First-principles data

## TiHfCN (space group R3m), neutral N-on-C antisite, 28-atom cell
DFT-r2SCAN results
density of states within about 0.4 eV of the Fermi energy: 0.297 states/eV per atom

## PdCoO2 delafossite
DFT-PBE results
heat of formation: -0.84 eV atom⁻¹

## indium(III) arsenide(110) surface, thickness t = 8.6 Å
DFT-PBE results
CBM depth below vacuum: 3.96 eV
measured: electron affinity 4.9 eV (single crystal, (110) face, photoelectric threshold minus gap)

## β-AlNi, substitutional germanium on the aluminum site, substitution level 1/16
AM05 results
remark: doubtful: it includes the strain energy of another functional's geometry
substitutional energy: 0.80 eV